DFT results

Crystal	Case	Method	Remark	Result
clean (100)-oriented TiN surface	inhibitor layer of diethyl disulfide (bound by Et2S2 → 2 C2H5S*), simulation cell cross-section 1.78 nm²	rev-vdW-DF2//r²SCAN+rVV10	r2SCAN+rVV10 missed its lab check on layers' densities and losses	stepwise reaction energy per added molecule for a coverage increase from 0 to 0.6 molecules/nm² -2.53 eV; stepwise reaction energy per added molecule for a coverage increase from 0.6 to 1.1 molecules/nm² -2.47 eV; stepwise reaction energy per added molecule for a coverage increase from 1.1 to 1.7 molecules/nm² -2.54 eV; stepwise reaction energy per added molecule for a coverage increase from 1.7 to 2.2 molecules/nm² -2.38 eV
bare Cu(111) surface	ordered monolayer of the thiol C11H24S (R-SH → RS* + ½ H2, R = undecyl)	r²SCAN+rVV10 on rev-vdW-DF2 geometries	not checked against measurements; without the metal adatoms that real thiolates bind; a small difference, which magnifies errors	reaction energy per additional molecule as coverage goes from 3.64 to 4.55 nm⁻² (negative if favourable) -1.7 eV; reaction energy per additional molecule as coverage goes from 4.55 to 5.21 nm⁻² (negative if favourable) -2.6 eV
bare Mo(110)	ordered monolayer of the thiol C4H10S (R-SH → RS* + ½ H2, R = butyl)	BEEF-vdW on rev-vdW-DF2 geometries	not checked against measurements; a small difference, which magnifies errors	reaction energy per additional molecule as coverage goes from 3.58 to 4.09 nm⁻² (negative if favourable) -2.3 eV; reaction energy per additional molecule as coverage goes from 4.09 to 4.77 nm⁻² (negative if favourable) -1.9 eV
Cu2O(100) with bridging OH at an areal density of 5.6/nm², standing in for copper's native oxide	inhibitor layer of (dimethylamino)trimethylsilane (bound by SiMe3(NMe2) + H* → SiC3H9* + C2H7N), simulation cell cross-section 1.43 nm²	rev-vdW-DF2//r²SCAN+rVV10	r2SCAN+rVV10 missed its lab check on layers' densities and losses	stepwise reaction energy per added molecule for a coverage increase from 0 to 0.7 molecules/nm² -0.91 eV; stepwise reaction energy per added molecule for a coverage increase from 0.7 to 1.4 molecules/nm² -0.93 eV; stepwise reaction energy per added molecule for a coverage increase from 1.4 to 2.1 molecules/nm² -0.74 eV; stepwise reaction energy per added molecule for a coverage increase from 2.1 to 2.8 molecules/nm² -0.67 eV; stepwise reaction energy per added molecule for a coverage increase from 2.8 to 3.5 molecules/nm² 1.20 eV
amorphous HfO2 bearing 6.7 fluorine atoms per square nanometer	inhibitor layer of butanethiol (bound by BuSH + F* → C4H9S* + HF), simulation cell cross-section 1.19 nm²	r²SCAN+rVV10	this method missed its lab check on layers' densities and losses; one patch of a glass that a learned potential made; sensitive to the site; the full layer is unfavourable at 200 °C and 100 Pa; the slab has a lower form; this layer may not form	stepwise reaction energy per added molecule for a coverage increase from 3.3 to 4.2 molecules/nm² 0.74 eV; stepwise reaction energy per added molecule for a coverage increase from 4.2 to 5 molecules/nm² 1.33 eV
amorphous Al2O3 with 7.2 OH per nm²	inhibitor layer of trimethoxy(phenyl)silane (bound by SiPh(OMe)3 + H* → SiC8H11O2* + CH4O), 1.11 nm² cell	r²SCAN+rVV10	this method missed its lab check on layers' densities and losses; one patch of a glass that a learned potential made; sensitive to the site; the full layer is bonded otherwise than a lone molecule; the slab has a lower form	stepwise reaction energy per added molecule for a coverage increase from 1.8 to 2.7 molecules/nm² -0.41 eV; stepwise reaction energy per added molecule for a coverage increase from 2.7 to 3.6 molecules/nm² 0.67 eV
amorphous SiO2 with 4.1 OH per nm²	inhibitor layer of CF3C2H4SH (bound by CF3C2H4SH + OH* → C3H4SF3* + H2O), 1.45 nm² cell	ωB97M-V//r²SCAN+rVV10	r2SCAN+rVV10 missed its lab check on layers' densities and losses; one patch of a glass that a learned potential made; the full layer is unfavourable at 200 °C and 100 Pa; the slab has a lower form; this layer may not form	stepwise reaction energy per added molecule for a coverage increase from 2.8 to 3.4 molecules/nm² 0.62 eV; stepwise reaction energy per added molecule for a coverage increase from 3.4 to 4.1 molecules/nm² 0.96 eV
clean Ru(0001) surface	inhibitor layer of methoxytrimethylsilane (bound by SiMe3(OMe) → SiC4H11O* + ½ H2), simulation cell cross-section 1.57 nm²	optB88-vdW//r²SCAN+rVV10	r2SCAN+rVV10 missed its lab check on layers' densities and losses	stepwise reaction energy per added molecule for a coverage increase from 0 to 0.6 molecules/nm² -0.93 eV
bare W(110) surface	ordered monolayer of the phosphonic acid C6H7O3P (R-PO(OH)2 → RPO3* + H2, R = phenyl)	r²SCAN+rVV10 on rev-vdW-DF2 geometries	not checked against measurements; a small difference, which magnifies errors	reaction energy per additional molecule as coverage goes from 3.54 to 4.04 nm⁻² (negative if favourable) -4.9 eV; reaction energy per additional molecule as coverage goes from 4.04 to 4.72 nm⁻² (negative if favourable) -4.0 eV
bare (101) surface of anatase TiO2	ordered monolayer of the thiol C11H24OS (R-SH → RS* + H*, R = 11-hydroxyundecyl, H* on a surface anion)	r²SCAN+rVV10 on rev-vdW-DF2 geometries	not checked against measurements; a small difference, which magnifies errors; at one density or more, protons moved, so the layer isn't quite the equation's product	reaction energy per additional molecule as coverage goes from 2.58 to 3.45 nm⁻² (negative if favourable) -1.5 eV; reaction energy per additional molecule as coverage goes from 3.45 to 5.17 nm⁻² (negative if favourable) -2.1 eV
bare Pt(111)	inhibitor layer of butanal (bound by butanal → C4H7O* + ½ H2), 1.67 nm² cell	RPBE//r²SCAN+rVV10	r2SCAN+rVV10 missed its lab check on layers' densities and losses	stepwise reaction energy per added molecule for a coverage increase from 0 to 0.6 molecules/nm² -0.04 eV; stepwise reaction energy per added molecule for a coverage increase from 0.6 to 1.2 molecules/nm² -0.12 eV; stepwise reaction energy per added molecule for a coverage increase from 1.2 to 1.8 molecules/nm² -0.06 eV; stepwise reaction energy per added molecule for a coverage increase from 1.8 to 2.4 molecules/nm² 0.18 eV; stepwise reaction energy per added molecule for a coverage increase from 2.4 to 3.6 molecules/nm² -0.08 eV; stepwise reaction energy per added molecule for a coverage increase from 3.6 to 4.2 molecules/nm² -0.49 eV
NH2/NH-terminated amorphous Si3N4 (4.3 NH2/nm², 4.3 NH/nm²)	inhibitor layer of butanoic acid (bound by nPrCOOH + NH2* → C4H7O2* + NH3), simulation cell cross-section 1.16 nm²	optB88-vdW//r²SCAN+rVV10	r2SCAN+rVV10 missed its lab check on layers' densities and losses; one patch of a glass that a learned potential made; the slab has a lower form	stepwise reaction energy per added molecule for a coverage increase from 0 to 0.9 molecules/nm² -0.98 eV; stepwise reaction energy per added molecule for a coverage increase from 0.9 to 1.7 molecules/nm² -0.79 eV; stepwise reaction energy per added molecule for a coverage increase from 1.7 to 2.6 molecules/nm² -0.79 eV; stepwise reaction energy per added molecule for a coverage increase from 2.6 to 3.4 molecules/nm² -0.60 eV; stepwise reaction energy per added molecule for a coverage increase from 3.4 to 4.3 molecules/nm² -0.76 eV
bare Co(0001) surface	ordered monolayer of the sulfonic acid C12H26O3S (R-SO3H → RSO3* + ½ H2, R = dodecyl)	rev-vdW-DF2	not checked against measurements; a small difference, which magnifies errors	reaction energy per additional molecule as coverage goes from 3.17 to 3.81 nm⁻² (negative if favourable) -2.1 eV; reaction energy per additional molecule as coverage goes from 3.81 to 4.76 nm⁻² (negative if favourable) -2.4 eV